DFT results

Task: estimate the DFT-PBEsol result for Ga3Nb2Ti (No. 65).
Answer: softest optical mode frequency at q = 0 (negative if unstable) 149.9 cm⁻¹

Q: What does WC give for ordered In0.4Ga0.6P0.8Sb0.2 (No. 160) (remark: doubtful: it includes the strain energy of another functional's geometry)?
A: The formation enthalpy is -0.21 eV per atom.

Task: estimate the SCAN+rVV10 result for OSn (No. 29) (uniaxially strained by +3% along [100], zero transverse strain).
Answer: strong-absorption edge at α = 10 × 10⁴ cm⁻¹ 2.945 eV, reflectivity at 589 nm 23.75 %, real refractive index (589 nm) 2.901, optical extinction coefficient at a wavelength of 589 nm 0.037, real refractive index (193 nm) 1.542 and optical extinction coefficient at a wavelength of 193 nm 1.247
Experimentally, unstrained OSn (P4/nmm) has a refractive index of 2.78 (at 589 nm).

Task: estimate the DFT-PBEsol result for Mo8V (No. 139) (+2.4% (001) biaxial strain).
Answer: mean atomic volume 15.5 Å^3/atom

Task: estimate the evGW0@PBEsol result for As4B5P (No. 160).
Answer: calculated lowest direct bandgap 3.341 eV

Task: estimate the rSCAN result for AcClFeO6 (No. 149).
Answer: magnetization M 0.22 μB/atom

Task: estimate the DFT-HSE06 result for IrNi3Si4Zr2 (No. 115) (+0.5% (001) biaxial strain).
Answer: N(E) within ~0.2 eV of EF 0.196 states/eV per atom

Task: estimate the HSEsol result for In4Ni (No. 229).
Answer: bulk modulus B0 72 GPa

Q: What does DFT-PBEsol give for Cu2Ga2La (No. 129) (at the lattice parameters of SrCu2Ga2)?
A: The bulk modulus B0 is 85 GPa.

Task: estimate the PET-OMAD-S (machine-learned potential) result for As2BiSb3Y6 (No. 12) (-1.5% (001) biaxial strain).
Answer: strain energy per atom 4.377 meV atom⁻¹ and mean biaxial stress (tension positive) -1.780 GPa

Task: estimate the DFT-PBEsol result for Pd3Pt3V2 (No. 47) (at the lattice parameters of Nb2Pd3Pt3).
Answer: N(E) within ~0.2 eV of EF 0.923 states/eV per atom, spin polarization near the Fermi level 31.95 % and largest on-site spin moment 0.666 μB

Task: estimate the HSEsol result for Co5NbPtTi (No. 25).
Answer: calculated energy band gap 0.00 eV